Relaxed structures from a DFT study of these cases:
- MoCl5 adsorbed on a full inhibitor layer of acetone (bound by acetone → C3H5O* + ½ H2; 3.4 per nm²) on bare TiN(100)
- the reaction MoCl5 → MoCl4* + Cl* at a full inhibitor layer of acetone (bound by acetone → C3H5O* + ½ H2; 3.4 per nm²) on bare TiN(100)
- MoCl5 adsorbed on a full inhibitor layer of acetone (bound by acetone → C3H5O* + ½ H2; 3.4 per nm²), less one molecule per cell, on bare TiN(100)
- the reaction MoCl5 → MoCl4* + Cl* at a full inhibitor layer of acetone (bound by acetone → C3H5O* + ½ H2; 3.4 per nm²), less one molecule per cell, on bare TiN(100)

They can include metastable forms and reference structures, such as a clean host or a free molecule. Learned potentials proposed many of the starting structures, and made any amorphous part.

A slab (C18Cl5H30MoN80O6Ti80, net moment 1 μB), relaxed in r2SCAN+rVV10 with the first 80 atoms held:
220
Lattice="13.3585 0 0 0 13.3585 0 0 0 27.5" pbc="T T F"
N 0 0 6
N 6.679 0 6
Ti 4.676 0.668 6
Ti 11.355 0.668 6
N 2.672 1.336 6
N 9.351 1.336 6
Ti 0.668 2.004 6
Ti 7.347 2.004 6
N 5.343 2.672 6
N 12.023 2.672 6
Ti 3.34 3.34 6
Ti 10.019 3.34 6
N 1.336 4.008 6
N 8.015 4.008 6
Ti 6.011 4.676 6
Ti 12.691 4.676 6
N 4.008 5.343 6
N 10.687 5.343 6
Ti 2.004 6.011 6
Ti 8.683 6.011 6
N 0 6.679 6
N 6.679 6.679 6
Ti 4.676 7.347 6
Ti 11.355 7.347 6
N 2.672 8.015 6
N 9.351 8.015 6
Ti 0.668 8.683 6
Ti 7.347 8.683 6
N 5.343 9.351 6
N 12.023 9.351 6
Ti 3.34 10.019 6
Ti 10.019 10.019 6
N 1.336 10.687 6
N 8.015 10.687 6
Ti 6.011 11.355 6
Ti 12.691 11.355 6
N 4.008 12.023 6
N 10.687 12.023 6
Ti 2.004 12.691 6
Ti 8.683 12.691 6
Ti 0 0 8.112
Ti 6.679 0 8.112
N 4.676 0.668 8.112
N 11.355 0.668 8.112
Ti 2.672 1.336 8.112
Ti 9.351 1.336 8.112
N 0.668 2.004 8.112
N 7.347 2.004 8.112
Ti 5.343 2.672 8.112
Ti 12.023 2.672 8.112
N 3.34 3.34 8.112
N 10.019 3.34 8.112
Ti 1.336 4.008 8.112
Ti 8.015 4.008 8.112
N 6.011 4.676 8.112
N 12.691 4.676 8.112
Ti 4.008 5.343 8.112
Ti 10.687 5.343 8.112
N 2.004 6.011 8.112
N 8.683 6.011 8.112
Ti 0 6.679 8.112
Ti 6.679 6.679 8.112
N 4.676 7.347 8.112
N 11.355 7.347 8.112
Ti 2.672 8.015 8.112
Ti 9.351 8.015 8.112
N 0.668 8.683 8.112
N 7.347 8.683 8.112
Ti 5.343 9.351 8.112
Ti 12.023 9.351 8.112
N 3.34 10.019 8.112
N 10.019 10.019 8.112
Ti 1.336 10.687 8.112
Ti 8.015 10.687 8.112
N 6.011 11.355 8.112
N 12.691 11.355 8.112
Ti 4.008 12.023 8.112
Ti 10.687 12.023 8.112
N 2.004 12.691 8.112
N 8.683 12.691 8.112
Ti 4.672 0.662 10.24
Ti 11.366 0.665 10.228
N 9.346 1.328 10.23
Ti 0.658 1.99 10.224
Ti 7.326 2.002 10.236
N 5.34 2.667 10.249
Ti 3.357 3.333 10.248
Ti 10.024 3.332 10.223
N 1.34 4.009 10.239
Ti 6.014 4.659 10.23
Ti 12.687 4.68 10.223
N 10.687 5.348 10.236
Ti 2.009 6.034 10.222
Ti 8.684 6.004 10.221
N 6.675 6.68 10.238
Ti 4.648 7.332 10.216
Ti 11.346 7.373 10.23
Ti 0.668 8.664 10.221
Ti 7.375 8.702 10.216
N 5.348 9.354 10.232
Ti 3.341 10.026 10.217
Ti 10.023 10.019 10.236
N 1.327 10.694 10.233
Ti 6.011 11.386 10.228
Ti 12.659 11.367 10.231
Ti 2.018 12.716 10.226
Ti 8.69 12.661 10.234
N 6.685 0.004 10.268
N 2.674 1.343 10.267
N 12.024 2.673 10.265
N 8.017 4.002 10.263
N 4.005 5.337 10.256
N 13.351 6.679 10.253
N 2.67 8.024 10.26
N 9.348 8.014 10.254
N 12.026 9.356 10.267
N 8.013 10.687 10.269
N 4.008 12.024 10.253
N 10.683 12.023 10.268
N 0.002 13.355 10.255
Ti 9.37 1.342 12.228
Ti 1.335 3.997 12.218
Ti 10.679 5.336 12.22
Ti 6.689 6.663 12.221
Ti 5.336 9.35 12.209
Ti 1.333 10.69 12.203
Ti 13.353 0.026 12.342
N 4.684 0.662 12.309
N 11.342 0.665 12.299
N 0.687 2.02 12.297
N 7.353 1.998 12.292
Ti 5.339 2.691 12.331
N 10.041 3.336 12.324
N 6.015 4.695 12.345
N 12.687 4.686 12.342
Ti 3.995 5.371 12.341
N 1.983 6.013 12.303
N 8.68 6.011 12.349
Ti 0.014 6.689 12.34
N 11.327 7.335 12.301
N 4.698 7.354 12.292
N 0.692 8.693 12.305
N 7.319 8.663 12.29
N 3.336 10.028 12.328
N 10.03 10.015 12.294
N 12.698 11.364 12.338
N 1.976 12.685 12.286
N 8.679 12.685 12.301
Ti 6.693 0.007 12.41
Ti 2.681 1.315 12.423
N 3.321 3.348 12.359
Ti 8.012 3.995 12.417
Ti 2.67 8.037 12.444
Ti 9.326 7.998 12.39
Ti 12.03 9.356 12.426
Ti 7.997 10.676 12.433
N 6.002 11.352 12.353
Ti 4.029 12.018 12.399
Ti 12.017 2.691 12.463
Ti 10.671 12.007 12.474
H 2.652 11.727 14.347
O 2.846 1.046 14.416
H 9.229 1.299 14.436
O 12.242 2.521 14.366
O 8.139 3.749 14.375
O 2.922 7.867 14.36
H 10.145 8.848 14.388
O 12.249 9.146 14.353
O 7.924 10.324 14.379
H 12.071 6.514 14.487
H 12.349 13.249 14.548
H 2.472 5.285 14.66
C 9.214 8.368 14.699
C 3.602 12.168 14.653
Cl 6.902 0.118 14.846
C 13.244 0.439 14.83
Cl 5.291 2.847 14.818
C 13.008 6.955 14.809
H 5.43 8.277 14.832
Cl 10.513 11.958 14.776
C 3.481 5.624 14.854
C 3.735 6.969 14.863
C 13.142 1.796 14.99
C 13.042 8.325 14.979
C 3.402 0.141 15.117
H 10.788 4.655 15.108
C 8.254 9.318 15.095
H 1.366 3.203 15.208
C 9.306 1.964 15.301
C 9.108 3.377 15.265
H 1.269 9.704 15.334
H 4.149 4.97 15.394
H 0.292 6.344 15.43
H 9.387 7.562 15.406
H 4.137 11.527 15.351
H 0.615 13.259 15.421
C 4.985 7.51 15.475
H 5.713 6.726 15.692
C 0.705 2.603 15.845
C 9.987 4.432 15.829
C 0.648 9.001 15.897
Mo 7.337 2.477 15.978
H 9.419 5.334 16.048
H 9.98 1.559 16.05
H 0.113 3.297 16.445
H 4.728 8.007 16.415
H 1.294 8.3 16.418
C 7.591 9.235 16.434
H 6.626 9.738 16.43
C 3.805 0.497 16.512
H 1.33 1.988 16.487
H 0.066 9.588 16.613
H 4.821 0.151 16.706
H 3.735 1.565 16.7
H 10.477 4.084 16.739
H 7.503 8.206 16.783
H 8.238 9.769 17.137
Cl 6.981 4.492 17.172
H 3.151 13.313 17.203
Cl 7.286 1.275 17.927

A slab (C15Cl5H25MoN80O5Ti80, net moment 2.6 μB), relaxed in r2SCAN+rVV10 with the first 80 atoms held:
211
Lattice="13.3585 0 0 0 13.3585 0 0 0 27.5" pbc="T T F"
N 0 0 6
N 6.679 0 6
Ti 4.676 0.668 6
Ti 11.355 0.668 6
N 2.672 1.336 6
N 9.351 1.336 6
Ti 0.668 2.004 6
Ti 7.347 2.004 6
N 5.343 2.672 6
N 12.023 2.672 6
Ti 3.34 3.34 6
Ti 10.019 3.34 6
N 1.336 4.008 6
N 8.015 4.008 6
Ti 6.011 4.676 6
Ti 12.691 4.676 6
N 4.008 5.343 6
N 10.687 5.343 6
Ti 2.004 6.011 6
Ti 8.683 6.011 6
N 0 6.679 6
N 6.679 6.679 6
Ti 4.676 7.347 6
Ti 11.355 7.347 6
N 2.672 8.015 6
N 9.351 8.015 6
Ti 0.668 8.683 6
Ti 7.347 8.683 6
N 5.343 9.351 6
N 12.023 9.351 6
Ti 3.34 10.019 6
Ti 10.019 10.019 6
N 1.336 10.687 6
N 8.015 10.687 6
Ti 6.011 11.355 6
Ti 12.691 11.355 6
N 4.008 12.023 6
N 10.687 12.023 6
Ti 2.004 12.691 6
Ti 8.683 12.691 6
Ti 0 0 8.112
Ti 6.679 0 8.112
N 4.676 0.668 8.112
N 11.355 0.668 8.112
Ti 2.672 1.336 8.112
Ti 9.351 1.336 8.112
N 0.668 2.004 8.112
N 7.347 2.004 8.112
Ti 5.343 2.672 8.112
Ti 12.023 2.672 8.112
N 3.34 3.34 8.112
N 10.019 3.34 8.112
Ti 1.336 4.008 8.112
Ti 8.015 4.008 8.112
N 6.011 4.676 8.112
N 12.691 4.676 8.112
Ti 4.008 5.343 8.112
Ti 10.687 5.343 8.112
N 2.004 6.011 8.112
N 8.683 6.011 8.112
Ti 0 6.679 8.112
Ti 6.679 6.679 8.112
N 4.676 7.347 8.112
N 11.355 7.347 8.112
Ti 2.672 8.015 8.112
Ti 9.351 8.015 8.112
N 0.668 8.683 8.112
N 7.347 8.683 8.112
Ti 5.343 9.351 8.112
Ti 12.023 9.351 8.112
N 3.34 10.019 8.112
N 10.019 10.019 8.112
Ti 1.336 10.687 8.112
Ti 8.015 10.687 8.112
N 6.011 11.355 8.112
N 12.691 11.355 8.112
Ti 4.008 12.023 8.112
Ti 10.687 12.023 8.112
N 2.004 12.691 8.112
N 8.683 12.691 8.112
N 6.675 0.005 10.235
Ti 4.642 0.653 10.214
Ti 11.354 0.699 10.227
Ti 0.673 1.975 10.231
Ti 7.371 2.021 10.217
N 5.343 2.668 10.23
Ti 3.337 3.348 10.224
Ti 10.014 3.33 10.234
N 1.333 4.006 10.238
Ti 6.021 4.675 10.224
Ti 12.686 4.669 10.222
N 4.008 5.339 10.242
N 10.687 5.343 10.244
Ti 2.003 6.029 10.223
Ti 8.685 6.008 10.23
N 6.677 6.685 10.236
Ti 4.649 7.336 10.226
Ti 11.354 7.354 10.228
N 9.353 8.009 10.25
Ti 0.692 8.664 10.223
Ti 7.371 8.697 10.219
N 5.336 9.348 10.241
N 12.026 9.357 10.243
Ti 3.314 10.036 10.246
Ti 9.987 10.009 10.218
Ti 6.02 11.347 10.231
Ti 12.718 11.369 10.234
N 10.693 12.025 10.237
Ti 2.007 12.691 10.245
Ti 8.683 12.688 10.227
N 13.356 0 10.26
N 2.669 1.337 10.271
N 9.351 1.333 10.255
N 12.027 2.676 10.27
N 8.018 4.013 10.27
N 13.354 6.676 10.256
N 2.676 8.021 10.268
N 1.333 10.686 10.264
N 8.01 10.692 10.269
N 4.008 12.015 10.26
Ti 5.343 2.679 12.211
Ti 1.336 4.008 12.219
Ti 10.686 5.352 12.235
Ti 6.689 6.67 12.219
Ti 12.036 9.35 12.234
Ti 5.339 9.356 12.229
Ti 10.672 12.016 12.213
Ti 6.688 13.343 12.211
N 4.704 0.679 12.273
N 11.332 0.662 12.305
Ti 9.354 1.358 12.347
N 0.697 2.012 12.311
N 7.319 1.991 12.294
N 3.338 3.342 12.336
N 10.039 3.352 12.326
N 12.689 4.678 12.322
Ti 4.015 5.353 12.331
N 1.994 5.997 12.295
N 8.681 6.018 12.348
N 4.697 7.354 12.299
N 11.343 7.358 12.337
N 0.668 8.662 12.295
N 7.324 8.671 12.303
N 10.042 10.028 12.296
N 12.662 11.364 12.326
N 1.99 12.682 12.329
Ti 0.009 0.005 12.35
N 6.011 4.679 12.373
Ti 13.356 6.688 12.377
Ti 2.677 8.003 12.4
Ti 9.363 8.038 12.353
N 3.344 10.017 12.37
Ti 1.321 10.66 12.373
N 6.016 11.356 12.377
Ti 4.01 12.026 12.362
N 8.679 12.695 12.35
Ti 2.687 1.346 12.469
Ti 12.018 2.68 12.469
Ti 7.988 4.013 12.461
Ti 7.995 10.688 12.465
O 3.01 1.135 14.377
O 12.231 2.48 14.362
O 8.118 3.779 14.39
O 8.225 10.434 14.398
H 8.082 1.133 14.533
O 2.913 7.678 14.489
H 12.129 13.212 14.53
H 2.675 5.079 14.712
C 3.691 5.45 14.729
H 8.093 7.806 14.693
H 2.879 11.857 14.69
C 13.054 0.323 14.847
C 9.002 1.627 14.826
H 5.483 1.83 14.842
Cl 13.265 6.743 14.821
C 3.874 6.804 14.812
C 9.074 8.256 14.786
C 9.157 9.635 14.847
Cl 0.872 10.373 14.78
C 3.852 12.324 14.802
C 3.928 0.336 14.859
H 5.393 8.336 14.854
H 10.628 11.198 14.866
C 13.077 1.69 14.98
C 8.984 2.998 14.985
H 1.317 3.081 15.196
H 10.55 4.428 15.247
H 4.454 4.806 15.152
H 5.971 6.674 15.25
C 5.144 7.385 15.331
H 9.843 7.679 15.288
H 4.605 11.743 15.32
H 9.701 1.051 15.419
C 10.353 10.306 15.44
H 0.377 13.081 15.433
C 5.095 1.032 15.488
H 11.214 9.646 15.551
H 5.9 0.345 15.747
C 0.713 2.415 15.822
C 9.964 3.723 15.846
Mo 1.522 8.292 16.106
H 4.752 1.525 16.402
H 1.375 1.743 16.359
H 10.647 3.054 16.361
H 4.99 7.611 16.392
H 10.087 10.659 16.442
H 0.177 3.061 16.522
H 9.402 4.314 16.572
Cl 3.189 9.613 17.057
Cl 2.102 6.409 17.38
Cl 13.134 8.863 17.517

A slab (C15H25N80O5Ti80), relaxed in r2SCAN+rVV10 with the first 80 atoms held:
205
Lattice="13.3585 0 0 0 13.3585 0 0 0 25" pbc="T T F"
N 0 0 6
N 6.679 0 6
Ti 4.676 0.668 6
Ti 11.355 0.668 6
N 2.672 1.336 6
N 9.351 1.336 6
Ti 0.668 2.004 6
Ti 7.347 2.004 6
N 5.343 2.672 6
N 12.023 2.672 6
Ti 3.34 3.34 6
Ti 10.019 3.34 6
N 1.336 4.008 6
N 8.015 4.008 6
Ti 6.011 4.676 6
Ti 12.691 4.676 6
N 4.008 5.343 6
N 10.687 5.343 6
Ti 2.004 6.011 6
Ti 8.683 6.011 6
N 0 6.679 6
N 6.679 6.679 6
Ti 4.676 7.347 6
Ti 11.355 7.347 6
N 2.672 8.015 6
N 9.351 8.015 6
Ti 0.668 8.683 6
Ti 7.347 8.683 6
N 5.343 9.351 6
N 12.023 9.351 6
Ti 3.34 10.019 6
Ti 10.019 10.019 6
N 1.336 10.687 6
N 8.015 10.687 6
Ti 6.011 11.355 6
Ti 12.691 11.355 6
N 4.008 12.023 6
N 10.687 12.023 6
Ti 2.004 12.691 6
Ti 8.683 12.691 6
Ti 0 0 8.112
Ti 6.679 0 8.112
N 4.676 0.668 8.112
N 11.355 0.668 8.112
Ti 2.672 1.336 8.112
Ti 9.351 1.336 8.112
N 0.668 2.004 8.112
N 7.347 2.004 8.112
Ti 5.343 2.672 8.112
Ti 12.023 2.672 8.112
N 3.34 3.34 8.112
N 10.019 3.34 8.112
Ti 1.336 4.008 8.112
Ti 8.015 4.008 8.112
N 6.011 4.676 8.112
N 12.691 4.676 8.112
Ti 4.008 5.343 8.112
Ti 10.687 5.343 8.112
N 2.004 6.011 8.112
N 8.683 6.011 8.112
Ti 0 6.679 8.112
Ti 6.679 6.679 8.112
N 4.676 7.347 8.112
N 11.355 7.347 8.112
Ti 2.672 8.015 8.112
Ti 9.351 8.015 8.112
N 0.668 8.683 8.112
N 7.347 8.683 8.112
Ti 5.343 9.351 8.112
Ti 12.023 9.351 8.112
N 3.34 10.019 8.112
N 10.019 10.019 8.112
Ti 1.336 10.687 8.112
Ti 8.015 10.687 8.112
N 6.011 11.355 8.112
N 12.691 11.355 8.112
Ti 4.008 12.023 8.112
Ti 10.687 12.023 8.112
N 2.004 12.691 8.112
N 8.683 12.691 8.112
N 6.678 0.004 10.235
Ti 4.65 0.657 10.215
Ti 11.356 0.702 10.229
Ti 0.672 1.976 10.23
Ti 7.369 2.021 10.217
N 5.343 2.669 10.232
Ti 3.336 3.344 10.229
Ti 10.012 3.331 10.236
N 1.333 4.006 10.238
Ti 6.015 4.675 10.229
Ti 12.681 4.653 10.22
N 4.011 5.338 10.249
N 10.687 5.342 10.243
Ti 2.025 6.026 10.217
Ti 8.686 6.002 10.228
N 6.676 6.684 10.238
N 13.354 6.674 10.239
Ti 4.644 7.34 10.224
Ti 11.335 7.359 10.227
N 9.348 8.008 10.249
Ti 0.695 8.672 10.223
Ti 7.373 8.694 10.222
N 5.343 9.347 10.236
N 12.026 9.356 10.24
Ti 3.333 10.025 10.227
Ti 9.989 10.009 10.218
N 1.334 10.692 10.243
Ti 6.019 11.35 10.231
Ti 12.694 11.374 10.233
N 4.009 12.017 10.249
N 10.688 12.028 10.235
Ti 2.012 12.706 10.231
Ti 8.687 12.685 10.23
N 13.355 0 10.255
N 2.671 1.34 10.27
N 9.35 1.333 10.255
N 12.026 2.674 10.273
N 8.015 4.012 10.27
N 2.673 8.021 10.268
N 8.01 10.691 10.269
Ti 5.34 2.679 12.215
Ti 1.334 3.999 12.216
Ti 10.684 5.346 12.234
Ti 0 6.684 12.223
Ti 6.69 6.667 12.215
Ti 5.34 9.353 12.221
Ti 12.034 9.351 12.222
Ti 1.331 10.679 12.23
Ti 10.675 12.017 12.215
Ti 6.688 13.342 12.211
Ti 0.008 0.003 12.337
N 4.703 0.671 12.285
N 11.333 0.659 12.31
Ti 9.353 1.359 12.335
N 0.695 2.009 12.319
N 7.32 1.989 12.297
N 10.036 3.351 12.332
Ti 4.011 5.359 12.335
N 1.979 6.002 12.303
N 4.698 7.353 12.304
Ti 9.363 8.036 12.337
N 7.323 8.67 12.307
N 3.335 10.021 12.349
N 10.042 10.026 12.306
Ti 4.016 12.028 12.33
N 1.988 12.681 12.318
Ti 2.684 1.337 12.443
Ti 12.023 2.675 12.447
N 3.336 3.344 12.351
N 6.007 4.68 12.378
N 12.694 4.691 12.357
N 8.68 6.015 12.35
N 11.361 7.352 12.386
Ti 2.659 8.023 12.445
N 0.663 8.683 12.385
Ti 7.99 10.688 12.442
N 12.683 11.348 12.384
N 6.01 11.355 12.385
N 8.681 12.694 12.354
Ti 7.986 4.012 12.451
O 2.992 1.096 14.398
O 12.24 2.469 14.384
O 8.097 3.778 14.401
O 2.886 7.771 14.414
O 8.19 10.436 14.417
H 8.085 1.115 14.539
H 12.064 13.188 14.516
H 2.643 5.139 14.67
H 8.026 7.79 14.673
H 2.657 11.834 14.667
C 3.85 0.224 14.847
H 5.494 1.616 14.823
C 3.632 5.556 14.811
C 8.996 8.243 14.823
C 3.658 12.219 14.811
C 12.989 0.276 14.86
C 8.983 1.626 14.86
C 3.772 6.927 14.86
H 5.363 8.379 14.858
C 9.095 9.617 14.871
H 10.625 11.123 14.87
C 13.048 1.645 14.991
C 8.963 2.996 14.99
H 1.343 2.968 15.23
H 10.549 4.406 15.194
H 4.37 4.936 15.306
H 9.749 7.648 15.326
H 4.378 11.575 15.302
C 5.104 0.8 15.439
H 9.701 1.059 15.438
C 5.002 7.542 15.464
C 10.301 10.274 15.479
H 0.298 13.024 15.454
H 5.879 0.046 15.587
H 5.803 6.814 15.605
H 11.131 9.582 15.621
C 0.711 2.322 15.848
C 9.963 3.731 15.827
H 10.647 3.067 16.348
H 4.861 1.238 16.412
H 1.352 1.621 16.375
H 4.739 7.957 16.441
H 9.415 4.35 16.542
H 10.019 10.682 16.454
H 0.187 2.965 16.559

A slab (C15H25N80O5Ti80), relaxed in r2SCAN+rVV10 with the first 80 atoms held:
205
Lattice="13.3585 0 0 0 13.3585 0 0 0 25" pbc="T T F"
N 0 0 6
N 6.679 0 6
Ti 4.676 0.668 6
Ti 11.355 0.668 6
N 2.672 1.336 6
N 9.351 1.336 6
Ti 0.668 2.004 6
Ti 7.347 2.004 6
N 5.343 2.672 6
N 12.023 2.672 6
Ti 3.34 3.34 6
Ti 10.019 3.34 6
N 1.336 4.008 6
N 8.015 4.008 6
Ti 6.011 4.676 6
Ti 12.691 4.676 6
N 4.008 5.343 6
N 10.687 5.343 6
Ti 2.004 6.011 6
Ti 8.683 6.011 6
N 0 6.679 6
N 6.679 6.679 6
Ti 4.676 7.347 6
Ti 11.355 7.347 6
N 2.672 8.015 6
N 9.351 8.015 6
Ti 0.668 8.683 6
Ti 7.347 8.683 6
N 5.343 9.351 6
N 12.023 9.351 6
Ti 3.34 10.019 6
Ti 10.019 10.019 6
N 1.336 10.687 6
N 8.015 10.687 6
Ti 6.011 11.355 6
Ti 12.691 11.355 6
N 4.008 12.023 6
N 10.687 12.023 6
Ti 2.004 12.691 6
Ti 8.683 12.691 6
Ti 0 0 8.112
Ti 6.679 0 8.112
N 4.676 0.668 8.112
N 11.355 0.668 8.112
Ti 2.672 1.336 8.112
Ti 9.351 1.336 8.112
N 0.668 2.004 8.112
N 7.347 2.004 8.112
Ti 5.343 2.672 8.112
Ti 12.023 2.672 8.112
N 3.34 3.34 8.112
N 10.019 3.34 8.112
Ti 1.336 4.008 8.112
Ti 8.015 4.008 8.112
N 6.011 4.676 8.112
N 12.691 4.676 8.112
Ti 4.008 5.343 8.112
Ti 10.687 5.343 8.112
N 2.004 6.011 8.112
N 8.683 6.011 8.112
Ti 0 6.679 8.112
Ti 6.679 6.679 8.112
N 4.676 7.347 8.112
N 11.355 7.347 8.112
Ti 2.672 8.015 8.112
Ti 9.351 8.015 8.112
N 0.668 8.683 8.112
N 7.347 8.683 8.112
Ti 5.343 9.351 8.112
Ti 12.023 9.351 8.112
N 3.34 10.019 8.112
N 10.019 10.019 8.112
Ti 1.336 10.687 8.112
Ti 8.015 10.687 8.112
N 6.011 11.355 8.112
N 12.691 11.355 8.112
Ti 4.008 12.023 8.112
Ti 10.687 12.023 8.112
N 2.004 12.691 8.112
N 8.683 12.691 8.112
N 6.678 0.004 10.235
Ti 4.65 0.657 10.215
Ti 11.357 0.702 10.229
Ti 0.672 1.975 10.231
Ti 7.368 2.021 10.217
N 5.343 2.669 10.232
Ti 3.336 3.343 10.229
Ti 10.012 3.331 10.236
N 1.333 4.006 10.238
Ti 6.015 4.674 10.229
Ti 12.682 4.653 10.22
N 4.011 5.338 10.25
N 10.688 5.342 10.243
Ti 2.024 6.026 10.217
Ti 8.687 6.002 10.228
N 6.676 6.683 10.238
N 13.354 6.674 10.239
Ti 4.643 7.34 10.224
Ti 11.335 7.359 10.227
N 9.348 8.008 10.249
Ti 0.695 8.672 10.222
Ti 7.373 8.694 10.222
N 5.343 9.347 10.236
N 12.025 9.356 10.24
Ti 3.333 10.025 10.227
Ti 9.989 10.009 10.218
N 1.334 10.692 10.242
Ti 6.019 11.35 10.231
Ti 12.695 11.374 10.233
N 4.009 12.017 10.249
N 10.688 12.028 10.235
Ti 2.011 12.705 10.231
Ti 8.686 12.685 10.23
N 13.355 -0.001 10.255
N 2.671 1.34 10.27
N 9.35 1.333 10.254
N 12.026 2.674 10.273
N 8.015 4.012 10.27
N 2.672 8.021 10.268
N 8.01 10.691 10.269
Ti 5.34 2.678 12.215
Ti 1.334 3.999 12.216
Ti 10.684 5.347 12.234
Ti -0.001 6.683 12.223
Ti 6.69 6.667 12.215
Ti 5.34 9.352 12.22
Ti 12.034 9.351 12.221
Ti 1.331 10.679 12.231
Ti 10.675 12.017 12.214
Ti 6.688 13.342 12.211
Ti 0.008 0.003 12.337
N 4.703 0.671 12.286
N 11.333 0.659 12.31
Ti 9.354 1.359 12.334
N 0.695 2.008 12.319
N 7.32 1.989 12.297
N 10.036 3.351 12.332
Ti 4.013 5.36 12.336
N 1.979 6.002 12.303
N 8.68 6.015 12.35
N 4.699 7.353 12.304
Ti 9.362 8.035 12.338
N 7.323 8.67 12.307
N 3.335 10.02 12.35
N 10.042 10.025 12.306
Ti 4.017 12.027 12.33
N 1.987 12.681 12.318
Ti 2.684 1.337 12.444
Ti 12.022 2.674 12.447
N 3.336 3.344 12.351
N 6.007 4.68 12.379
N 12.694 4.691 12.358
N 11.36 7.352 12.386
Ti 2.657 8.024 12.446
N 0.662 8.683 12.385
Ti 7.991 10.689 12.44
N 12.683 11.348 12.384
N 6.01 11.355 12.385
N 8.681 12.694 12.354
Ti 7.986 4.011 12.451
O 2.988 1.09 14.398
O 12.24 2.47 14.384
O 8.099 3.777 14.401
O 2.883 7.776 14.414
O 8.195 10.438 14.417
H 8.088 1.114 14.537
H 12.063 13.189 14.517
H 2.645 5.145 14.671
H 8.017 7.794 14.671
H 2.666 11.824 14.662
C 3.847 0.222 14.849
H 5.474 1.633 14.835
C 3.634 5.563 14.808
C 8.991 8.24 14.82
H 5.38 8.367 14.845
C 3.663 12.216 14.813
C 12.988 0.277 14.859
C 8.985 1.625 14.859
C 3.77 6.934 14.863
C 9.096 9.615 14.87
H 10.648 11.099 14.86
C 13.048 1.645 14.99
C 8.965 2.995 14.991
H 1.348 2.963 15.229
H 10.551 4.404 15.197
H 4.373 4.944 15.303
H 9.739 7.641 15.323
H 4.385 11.576 15.305
C 5.097 0.805 15.445
H 9.704 1.058 15.437
C 4.995 7.554 15.469
C 10.305 10.264 15.479
H 0.297 13.025 15.453
H 5.881 0.059 15.586
H 11.125 9.562 15.636
H 5.783 6.823 15.652
C 0.712 2.322 15.848
C 9.964 3.729 15.829
H 10.647 3.065 16.35
H 4.85 1.23 16.423
H 1.349 1.619 16.378
H 4.713 8.008 16.424
H 10.022 10.691 16.445
H 9.416 4.348 16.544
H 0.189 2.969 16.556
